First-principles data

formula & symmetry & system & functional & result \\
\hline
NbHfS$_{4}$ & P2/m & 2D sheet, 2 layers & RPBE & electronic DOS in a window of about ±0.2 eV centered on the Fermi energy 0.407 states/eV per atom \\
hexagonal WC & P-6m2 & F substituting for C, 1 in 18 & PBEsol & substitution energy 1.39 eV \\
(11$\bar{2}$0)-oriented Ga$_{3}$PAs$_{2}$ surface & P3m1 & 3.9 Å film & LDA & theoretical direct band gap 1.901 eV \\
ordered Hf$_{0.5}$Ti$_{0.5}$N & P$\bar{6}$m2 & - & LDA & minimum optical phonon frequency ω$_{min}$ at the Γ point (imaginary modes negative) 197.3 1/cm \\